We ran Meep, on r2SCAN on Gd2RuN3 (Immm) and found that its 193 nm extinction ratio as a wire-grid polarizer is 34.6 dB and its transmission of the wire grid at 193 nm is 25 %.

We ran PBEsol on the (0001) surface plane of Ta4C3SCl (R3m) and found that its surface energy σ is 0.0 J m-2.

When the (0001) surface plane of Pb4La4Ti7O24 (P3) is calculated with r2SCAN, the surface energy σ is 0.9 J m-2.

When CoAl3O6 (R3) is calculated with HSE06, the computed direct gap Eg^dir is 4.82 eV.

When Ni3In2S2 (R-3m) is calculated with r2SCAN, the magnetization M is 0.0 μ_B/atom.

When HgBe3F6 (R3m) is calculated with HSE06, the computed direct gap Eg^dir is 4.34 eV.

We ran r2SCAN+rVV10 on Bi9Te (Pmma) and found that its magnetization M is 0.0 μ_B/atom.

When CaAs2O6 (P63/mcm) (wavelength: 193, thickness: 2000, diameter: 80, bias: 5, gap: HSE06, bands: semilocal) is calculated with a photodiode's simulation (drift-diffusion, with HSE06's gap and AMSET on r2SCAN's bands), the PD bandwidth is 5.37 GHz, the quantum efficiency at a wavelength of 193 nm is 100 %, the bandwidth-efficiency product is 5.37 GHz and the J_sat is 474.2 A/cm².

When the (111) surface plane of TaW2B (Cmcm) is calculated with r2SCAN, the surface energy σ is 3.5 J m-2.

We ran r2SCAN+rVV10, harmonic on HfTi2B6 (R-3m) (element: Hf) and found that its r2SCAN frequency of the lowest optical mode at Γ (negative values denote imaginary frequencies) is 244 cm-1, its maximum Γ-point phonon frequency ω_max (r²SCAN, no non-analytic term correction) is 886 cm-1, its minimum r2SCAN phonon frequency at cell-doubling zone-boundary points (negative if imaginary) is 155 cm-1, its frequency of the leading phonon instability in r²SCAN (negative, 0 if no mode is unstable) is 0 cm-1, its highest lattice vibrational frequency from the r2SCAN meta-GGA is 900 cm-1 and its first moment of the normalized r2SCAN phonon density of states is 529 cm-1.

We ran r2SCAN on the (321) surface plane of Na2Sr2(SO4)3 (I213) (remark: perhaps lowered by a distortion) and found that its surface energy σ is 0.5 J m-2.

We ran the RPA on the rivals' mixture (on r2SCAN's orbitals) on Ga10ON8 (P3m1) and found that its ΔE_RPA relative to the competing phase mixture is 146 meV atom⁻¹.

We ran r2SCAN on the (311) surface plane of Pd6ThO8 (Fm-3m) (remark: may be polar) and found that its surface energy σ is 1.5 J m-2.

When Sr3Mg4Zn2N6 (C2/m) is calculated with HSE06, the computed direct gap Eg^dir is 2.48 eV.

When PbLuMn2Te8 (P4mm) is calculated with PBEsol, the magnetization M is 0.0 μ_B/atom.

When HfSnO4 (P21212) is calculated with r2SCAN, the phononic thermal conductivity κph parallel to the crystallographic a axis at 300 K from the BTE at the r2SCAN level is 15.28 W m⁻¹ K⁻¹, the lattice thermal conductivity along the b axis at 300 K (BTE, r2SCAN) is 14.65 W m⁻¹ K⁻¹, the κL,c(300 K) from DFT (r2SCAN) + phonon BTE is 9.11 W m⁻¹ K⁻¹, the phonon mean free path at 50% cumulative lattice thermal conductivity at 300 K (BTE, r2SCAN) is 64.1 nm, the average LTC at 300 K excluding isotope scattering, from r2SCAN Boltzmann transport calculations is 13.16 W m⁻¹ K⁻¹ and the relative weight of four-phonon processes in the scattering of heat-conducting phonons at 300 K (r2SCAN Boltzmann transport) is 2.7 %.

We ran Boltzmann equation in PET-OMat, on a structure that the potential relaxed and DFT didn't on Sr3Ir2O8 (P-62c) (temperature: 300) (remark: without scattering by spins) and found that its mean lattice thermal conductivity κL at 300 K (BTE, machine learning potential) is 3.91 W m⁻¹ K⁻¹ and its mean phonon thermal conductivity κph at 300 K for isotopically pure material (Boltzmann transport, machine-learned force field) is 4.05 W m⁻¹ K⁻¹.

We ran the bands' velocities (r2SCAN, with PBEsol's spin-orbit correction) on Zr4Mo3Re3Tc2 (R-3m) and found that its unscreened plasma frequency (r2SCAN, spin-orbit corrected where applicable) is 3.61 eV.

When GaAl3 (Pm-3m) is calculated with revTPSS, the magnetization M is 0.0 μ_B/atom.

We ran r2SCAN on MoRuB4 (Pmma) and found that its modulus of rigidity is 246 GPa and its E is 583 GPa.

We ran r2SCAN on SrBiFeTiO6 (Pc) and found that its maximum local magnetic moment is 3.75 μ_B, its μ0M is 0.00 T and its magnetic energy difference ΔE = E_other − EFM (lowest-energy other order) is -122 meV per magnetic atom.

When Bi2Nb3Te5 (I-43m) (temperature: 300) is calculated with Boltzmann equation in PET-MAD, on a structure that the potential relaxed and DFT didn't, the mean lattice thermal conductivity κL at 300 K (BTE, machine learning potential) is 5.81 W m⁻¹ K⁻¹, the lattice thermal conductivity along the most conductive direction at 300 K from the Boltzmann transport equation with a machine-learned potential is 5.81 W m⁻¹ K⁻¹, the lowest principal lattice thermal conductivity (LTC) at 300 K from a phonon BTE calculation with a machine learning potential (MLP) is 5.81 W m⁻¹ K⁻¹, the κph anisotropy ratio (max/min, 300 K, MLFF + BTE) is 1.00, the mean phonon thermal conductivity κph at 300 K for isotopically pure material (Boltzmann transport, machine-learned force field) is 5.86 W m⁻¹ K⁻¹ and the mode-averaged relative phonon linewidth ⟨Γ/ω⟩ (MLFF + BTE, 300 K) is 0.67 %.

When the (331) surface plane of NbReTe (F-43m) is calculated with r2SCAN (remark: may be polar), the surface energy σ is 1.8 J m-2.

We ran PBEsol on Ba4ScSnSb2O12 (R-3m) and found that its magnetization M is 0.0 μ_B/atom.